Simulation summary

r²SCAN+U predicts that Mg4Fe8(PO4)(SO4)7F8 (P1) has a density of 3.36 g/cm³ and an energy above competing phases of 55 meV/atom. r²SCAN0 predicts that Er6AuAl5O18 (P2_1, #4) (non-spin-polarized) has a density of 8.66 g/cm³. r²SCAN+U predicts that Ba4Mn3Th(PO4)8 (C2/m, #12) has a density of 4.21 g/cm³ and an energy above competing phases of 47 meV/atom. r²SCAN gives SrIrAl4 (Pmma, #51) a density of 5.41 g/cm³, an energy above competing phases of 14 meV/atom, a cohesive energy of 4.50 eV/atom and a states at Fermi level of 0.28 per eV per atom. r²SCAN+rVV10 predicts that NaAcTeSe (R3m) has a density of 5.73 g/cm³, an energy above competing phases of 17 meV/atom and a cohesive energy of 4.36 eV/atom. r²SCAN+rVV10 gives PbCdTeO6 (P312, #149) a density of 7.55 g/cm³, an energy above competing phases of 27 meV/atom and a cohesive energy of 3.83 eV/atom. In the lab, AlAs (cubic, F-43m) shows a density of 3.76 g/cm³ (300 K). In the lab, AlAs (zincblende, F-43m) shows a cohesive energy of 179 kcal/mol. r²SCAN predicts that aluminium arsenide (Pbam, #55) has a density of 3.63 g/cm³, an energy above competing phases of 43 meV/atom and a cohesive energy of 3.81 eV/atom. r²SCAN gives Pt3AsTe5 (P31m, #157) a density of 9.63 g/cm³, an energy above competing phases of 53 meV/atom, a cohesive energy of 3.88 eV/atom and a states at Fermi level of 0.18 per eV per atom. r²SCAN predicts that Ca8Ta16O31 (Pm, #6) has a density of 8.83 g/cm³, an energy above competing phases of 63 meV/atom and a cohesive energy of 7.04 eV/atom. r²SCAN gives Fr3WAsSe3 (Pnma, #62) a density of 5.79 g/cm³ and an energy above competing phases of -20 meV/atom. r²SCAN gives NdBCS (Cmce) a density of 5.54 g/cm³ and an energy above competing phases of 26 meV/atom. r²SCAN predicts that CsSr3Mg7Al9N16 (P1, #1) has a density of 3.82 g/cm³, an energy above competing phases of 35 meV/atom and a cohesive energy of 4.76 eV/atom. r²SCAN predicts that V3Re4Al (I4/mmm, #139) has a density of 13.86 g/cm³, an energy above competing phases of 32 meV/atom, a cohesive energy of 6.36 eV/atom and a states at Fermi level of 0.47 per eV per atom. r²SCAN gives Rb9Mg3H14F (I4/mcm) a density of 2.58 g/cm³, an energy above competing phases of 20 meV/atom and a cohesive energy of 2.17 eV/atom. r²SCAN predicts that CaNi9Rh3Ge2As5 (Pm) has a density of 8.19 g/cm³, an energy above competing phases of 44 meV/atom, a cohesive energy of 4.54 eV/atom and a states at Fermi level of 0.56 per eV per atom. r²SCAN gives caesium hexafluorotantalate (R-3, #148) a density of 4.90 g/cm³, an energy above competing phases of -64 meV/atom and a cohesive energy of 5.28 eV/atom. r²SCAN gives LaCdAsO (R-3m, #166) a density of 6.62 g/cm³, an energy above competing phases of 33 meV/atom and a cohesive energy of 4.66 eV/atom. r²SCAN+rVV10 gives SnMoO4F2 (P2_1/m, #11) a density of 5.36 g/cm³ and a cohesive energy of 5.02 eV/atom. r²SCAN predicts that Bi3Mo4O16 (Cc, #9) has a density of 6.74 g/cm³, a cohesive energy of 5.11 eV/atom and a states at Fermi level of 0.129 per eV per atom. PBEsol gives Pd3As2Se4 (Pbca, #61) a density of 7.65 g/cm³, an energy above competing phases of 14 meV/atom and a states at Fermi level of 0.48 per eV per atom. Experiment gives CaSc2O4 (Pnma) a density of 3.89 g/cm³. r²SCAN gives calcium scandium oxide (Cmcm, #63) a density of 3.89 g/cm³, an energy above competing phases of 16 meV/atom and a cohesive energy of 6.75 eV/atom. r²SCAN gives BaSrTa2O7 (Immm, #71) a density of 7.31 g/cm³, an energy above competing phases of -12 meV/atom and a cohesive energy of 6.93 eV/atom. r²SCAN predicts that barium metavanadate (Pbcn, #60) has a density of 4.14 g/cm³ and a cohesive energy of 5.94 eV/atom. r²SCAN predicts that RhCuBe2 (P4/mmm) has a density of 7.52 g/cm³, a cohesive energy of 4.66 eV/atom and a states at Fermi level of 0.19 per eV per atom.